Simulation summary

Mo_6 cluster on the clean TaC(100) surface, lowest flat-lying form by r2SCAN+rVV10 -> shortest Mo-Mo bond length in the cluster 2.37 Å, shortest bond length to surface C 2.00 Å, sum of the Bader charges of the cluster atoms 0.78 e, net spin magnetization of the cluster by Hirshfeld partitioning 2.5 μB, adhesion energy relative to the free cluster frozen in its supported geometry (positive = bound) 17.26 eV
molybdenum cluster (n = 6) on a monolayer MoTe2 support, lowest flat-lying form by r2SCAN+rVV10 (remark: the program warned about an electronic state) -> shortest Mo-Mo bond length in the cluster 2.12 Å, shortest bond length to surface Te 2.69 Å, sum of the Bader charges of the cluster atoms 0.86 e, net spin magnetization of the cluster by Hirshfeld partitioning 0.8 μB, adhesion energy relative to the free cluster frozen in its supported geometry (positive = bound) 4.41 eV
4-atom molybdenum nucleus on the clean α-MoO3(010) surface, lowest flat-lying form by r2SCAN+rVV10 (remark: an atom lies within the surface; the flat form isn't level) -> shortest Mo-Mo bond length in the cluster 2.40 Å, shortest bond length to surface O 1.87 Å, sum of the Bader charges of the cluster atoms 4.93 e, net spin magnetization of the cluster by Hirshfeld partitioning 0.8 μB, adhesion energy relative to the free cluster frozen in its supported geometry (positive = bound) 14.37 eV
Mo_n cluster (n = 5) adsorbed on a 1T-phase HfS2 monolayer, lowest heaped or upright form by r2SCAN+rVV10 -> shortest Mo-Mo bond length in the cluster 2.20 Å, shortest bond length to surface S 2.33 Å, sum of the Bader charges of the cluster atoms 1.83 e, net spin magnetization of the cluster by Hirshfeld partitioning 0.0 μB, adhesion energy relative to the free cluster frozen in its supported geometry (positive = bound) 7.68 eV
5-atom Mo cluster on the bare, p(2×2)-reconstructed Si(100) surface with buckled dimers, lowest flat-lying form by r2SCAN+rVV10 (remark: an atom lies within the surface; the flat form isn't level) -> shortest Mo-Mo bond length in the cluster 2.26 Å, shortest bond length to surface Si 2.34 Å, sum of the Bader charges of the cluster atoms 1.35 e, net spin magnetization of the cluster by Hirshfeld partitioning 0.6 μB, adhesion energy relative to the free cluster frozen in its supported geometry (positive = bound) 14.97 eV
molybdenum cluster (n = 2) on a monolayer MoSe2 support, lowest flat-lying form by r2SCAN+rVV10 -> shortest Mo-Mo bond length in the cluster 2.02 Å, shortest bond length to surface Se 2.72 Å, sum of the Bader charges of the cluster atoms 0.51 e, net spin magnetization of the cluster by Hirshfeld partitioning 0.2 μB, adhesion energy relative to the free cluster frozen in its supported geometry (positive = bound) 1.34 eV
a 5-atom Mo cluster on bare Si0.5Ge0.5(100), with buckled dimers (p(2×2)), lowest flat-lying form by r2SCAN+rVV10 (remark: may include a change of the surface itself; the flat form isn't level) -> shortest Mo-Mo bond length in the cluster 2.39 Å, shortest bond length to surface Si 2.44 Å, sum of the Bader charges of the cluster atoms 1.32 e, net spin magnetization of the cluster by Hirshfeld partitioning 0.6 μB, adhesion energy relative to the free cluster frozen in its supported geometry (positive = bound) 13.26 eV
5-atom Mo cluster on a single sheet of h-BN, lowest heaped or upright form by r2SCAN+rVV10 -> shortest Mo-Mo bond length in the cluster 2.16 Å, shortest bond length to surface N 2.30 Å, sum of the Bader charges of the cluster atoms 0.68 e, net spin magnetization of the cluster by Hirshfeld partitioning 0.1 μB, adhesion energy relative to the free cluster frozen in its supported geometry (positive = bound) 2.02 eV
adsorbed Mo cluster of size n = 3 on Cu(100), lowest heaped or upright form by r2SCAN+rVV10 -> shortest Mo-Mo bond length in the cluster 2.24 Å, shortest bond length to surface Cu 2.57 Å, sum of the Bader charges of the cluster atoms 0.72 e, net spin magnetization of the cluster by Hirshfeld partitioning 0.3 μB, adhesion energy relative to the free cluster frozen in its supported geometry (positive = bound) 6.07 eV
Mo5 cluster adsorbed on the bare WC(0001) surface with W termination, lowest flat-lying form by r2SCAN+rVV10 -> shortest Mo-Mo bond length in the cluster 2.30 Å, shortest bond length to surface W 2.56 Å, sum of the Bader charges of the cluster atoms -0.40 e, net spin magnetization of the cluster by Hirshfeld partitioning 0.0 μB, adhesion energy relative to the free cluster frozen in its supported geometry (positive = bound) 16.15 eV
molybdenum cluster (n = 6) on a monolayer MoS2 support, lowest flat-lying form by r2SCAN+rVV10 -> shortest Mo-Mo bond length in the cluster 2.13 Å, shortest bond length to surface S 2.38 Å, sum of the Bader charges of the cluster atoms 1.56 e, net spin magnetization of the cluster by Hirshfeld partitioning 1.5 μB, adhesion energy relative to the free cluster frozen in its supported geometry (positive = bound) 5.08 eV
cluster of 3 Mo atoms on TiN(111) where the next N layer is replaced in full by NH, lowest heaped or upright form by r2SCAN+rVV10 (remark: an idealized termination) -> shortest Mo-Mo bond length in the cluster 2.31 Å, shortest bond length to surface N 2.00 Å, sum of the Bader charges of the cluster atoms 1.55 e, net spin magnetization of the cluster by Hirshfeld partitioning 0.7 μB, adhesion energy relative to the free cluster frozen in its supported geometry (positive = bound) 5.46 eV
Mo_6 cluster on the clean GaN(10-10) surface, lowest heaped or upright form by r2SCAN+rVV10 -> shortest Mo-Mo bond length in the cluster 2.20 Å, shortest bond length to surface N 1.97 Å, sum of the Bader charges of the cluster atoms 1.73 e, net spin magnetization of the cluster by Hirshfeld partitioning 0.1 μB, adhesion energy relative to the free cluster frozen in its supported geometry (positive = bound) 10.36 eV
molybdenum cluster (n = 3) on a monolayer WSe2 support, lowest flat-lying form by r2SCAN+rVV10 (remark: the flat form isn't level) -> shortest Mo-Mo bond length in the cluster 2.08 Å, shortest bond length to surface Se 2.47 Å, sum of the Bader charges of the cluster atoms 0.86 e, net spin magnetization of the cluster by Hirshfeld partitioning 1.3 μB, adhesion energy relative to the free cluster frozen in its supported geometry (positive = bound) 2.36 eV
5-atom molybdenum nucleus on the clean α-Al2O3(0001) surface, lowest heaped or upright form by r2SCAN+rVV10 -> shortest Mo-Mo bond length in the cluster 2.28 Å, shortest bond length to surface O 2.09 Å, sum of the Bader charges of the cluster atoms 0.40 e, net spin magnetization of the cluster by Hirshfeld partitioning 2.0 μB, adhesion energy relative to the free cluster frozen in its supported geometry (positive = bound) 7.24 eV
a 2-atom Mo cluster on bare MgO(100), lowest flat-lying form by r2SCAN+rVV10 -> shortest Mo-Mo bond length in the cluster 2.02 Å, shortest bond length to surface O 2.39 Å, sum of the Bader charges of the cluster atoms -0.07 e, net spin magnetization of the cluster by Hirshfeld partitioning 0.0 μB, adhesion energy relative to the free cluster frozen in its supported geometry (positive = bound) 1.56 eV
Mo_6 cluster on the clean ZrN(100) surface, lowest flat-lying form by r2SCAN+rVV10 -> shortest Mo-Mo bond length in the cluster 2.33 Å, shortest bond length to surface N 2.05 Å, sum of the Bader charges of the cluster atoms -0.44 e, net spin magnetization of the cluster by Hirshfeld partitioning 3.0 μB, adhesion energy relative to the free cluster frozen in its supported geometry (positive = bound) 14.40 eV
Mo_5 cluster adsorbed on Mo(110), lowest heaped or upright form by r2SCAN+rVV10 -> shortest Mo-Mo bond length in the cluster 2.33 Å, shortest bond length to surface Mo 2.41 Å, sum of the Bader charges of the cluster atoms -0.18 e, net spin magnetization of the cluster by Hirshfeld partitioning 0.0 μB, adhesion energy relative to the free cluster frozen in its supported geometry (positive = bound) 16.83 eV
Mo_3 cluster on the clean AlN(10-10) surface, lowest flat-lying form by r2SCAN+rVV10 -> shortest Mo-Mo bond length in the cluster 2.26 Å, shortest bond length to surface N 2.05 Å, sum of the Bader charges of the cluster atoms 0.01 e, net spin magnetization of the cluster by Hirshfeld partitioning 1.4 μB, adhesion energy relative to the free cluster frozen in its supported geometry (positive = bound) 6.81 eV
a 6-atom Mo cluster on monolayer 1T-SnS2, lowest flat-lying form by r2SCAN+rVV10 (remark: the flat form isn't level) -> shortest Mo-Mo bond length in the cluster 2.18 Å, shortest bond length to surface S 2.29 Å, sum of the Bader charges of the cluster atoms 3.60 e, net spin magnetization of the cluster by Hirshfeld partitioning 1.3 μB, adhesion energy relative to the free cluster frozen in its supported geometry (positive = bound) 10.20 eV
a 4-atom Mo cluster on α-cristobalite SiO2(101) with 4.9 Si-CH3 per nm², lowest heaped or upright form by r2SCAN+rVV10 -> shortest Mo-Mo bond length in the cluster 2.16 Å, shortest bond length to surface O 2.34 Å, sum of the Bader charges of the cluster atoms 0.21 e, net spin magnetization of the cluster by Hirshfeld partitioning 0.0 μB, adhesion energy relative to the free cluster frozen in its supported geometry (positive = bound) 1.51 eV
Mo_6 cluster on the clean RuO2(110) surface, lowest heaped or upright form by PBEsol (remark: the slab's magnetism may be an artefact; the heaped form may be barely stable, or a saddle) -> shortest Mo-Mo bond length in the cluster 2.43 Å, shortest bond length to surface O 1.89 Å, sum of the Bader charges of the cluster atoms 4.49 e, net spin magnetization of the cluster by Hirshfeld partitioning 0.1 μB, adhesion energy relative to the free cluster frozen in its supported geometry (positive = bound) 20.93 eV
a 3-atom Mo cluster on bare rutile TiO2(110), lowest flat-lying form by r2SCAN+rVV10 (remark: depends on the slab's thickness) -> shortest Mo-Mo bond length in the cluster 2.31 Å, shortest bond length to surface O 2.01 Å, sum of the Bader charges of the cluster atoms 1.95 e, net spin magnetization of the cluster by Hirshfeld partitioning 1.1 μB, adhesion energy relative to the free cluster frozen in its supported geometry (positive = bound) 6.36 eV
molybdenum cluster (n = 4) on a monolayer WS2 support, lowest heaped or upright form by r2SCAN+rVV10 -> shortest Mo-Mo bond length in the cluster 2.08 Å, shortest bond length to surface S 2.27 Å, sum of the Bader charges of the cluster atoms 1.62 e, net spin magnetization of the cluster by Hirshfeld partitioning 0.0 μB, adhesion energy relative to the free cluster frozen in its supported geometry (positive = bound) 4.38 eV
Mo_6 cluster on the clean Ta-terminated θ-TaN(0001) surface, lowest flat-lying form by PBEsol -> shortest Mo-Mo bond length in the cluster 2.26 Å, shortest bond length to surface Ta 2.51 Å, sum of the Bader charges of the cluster atoms -1.58 e, net spin magnetization of the cluster by Hirshfeld partitioning 0.0 μB, adhesion energy relative to the free cluster frozen in its supported geometry (positive = bound) 21.52 eV
Mo_4 cluster on the clean TiC(100) surface, lowest heaped or upright form by r2SCAN+rVV10 -> shortest Mo-Mo bond length in the cluster 2.14 Å, shortest bond length to surface C 2.03 Å, sum of the Bader charges of the cluster atoms 0.95 e, net spin magnetization of the cluster by Hirshfeld partitioning 0.4 μB, adhesion energy relative to the free cluster frozen in its supported geometry (positive = bound) 7.77 eV
Mo_6 cluster on the clean RuAl(110) surface, lowest heaped or upright form by PBEsol -> shortest Mo-Mo bond length in the cluster 2.34 Å, shortest bond length to surface Ru 2.45 Å, sum of the Bader charges of the cluster atoms 0.20 e, net spin magnetization of the cluster by Hirshfeld partitioning 0.0 μB, adhesion energy relative to the free cluster frozen in its supported geometry (positive = bound) 17.79 eV
a 5-atom Mo cluster on hydroxylated monoclinic HfO2(-111), with 2.3 terminal OH and 2.3 bridging OH per nm², lowest heaped or upright form by r2SCAN+rVV10 -> shortest Mo-Mo bond length in the cluster 2.24 Å, shortest bond length to surface O 2.14 Å, sum of the Bader charges of the cluster atoms 0.82 e, net spin magnetization of the cluster by Hirshfeld partitioning 0.0 μB, adhesion energy relative to the free cluster frozen in its supported geometry (positive = bound) 6.39 eV
adsorbed Mo cluster of size n = 5 on Pt(111), lowest heaped or upright form by r2SCAN+rVV10 (remark: the program warned about an electronic state) -> shortest Mo-Mo bond length in the cluster 2.38 Å, shortest bond length to surface Pt 2.54 Å, sum of the Bader charges of the cluster atoms 2.39 e, net spin magnetization of the cluster by Hirshfeld partitioning 0.7 μB, adhesion energy relative to the free cluster frozen in its supported geometry (positive = bound) 14.44 eV
a 6-atom Mo cluster on Rh(111), lowest heaped or upright form by PBEsol -> shortest Mo-Mo bond length in the cluster 2.28 Å, shortest bond length to surface Rh 2.42 Å, sum of the Bader charges of the cluster atoms 1.96 e, net spin magnetization of the cluster by Hirshfeld partitioning 0.0 μB, adhesion energy relative to the free cluster frozen in its supported geometry (positive = bound) 17.20 eV
a 5-atom Mo cluster on W(110), lowest flat-lying form by r2SCAN+rVV10 -> shortest Mo-Mo bond length in the cluster 2.49 Å, shortest bond length to surface W 2.45 Å, sum of the Bader charges of the cluster atoms -0.35 e, net spin magnetization of the cluster by Hirshfeld partitioning 0.0 μB, adhesion energy relative to the free cluster frozen in its supported geometry (positive = bound) 20.09 eV
6-atom molybdenum cluster on the bare (001) face of β-Mo2N, lowest flat-lying form by PBEsol -> shortest Mo-Mo bond length in the cluster 2.28 Å, shortest bond length to surface N 2.03 Å, sum of the Bader charges of the cluster atoms 0.59 e, net spin magnetization of the cluster by Hirshfeld partitioning 0.0 μB, adhesion energy relative to the free cluster frozen in its supported geometry (positive = bound) 17.55 eV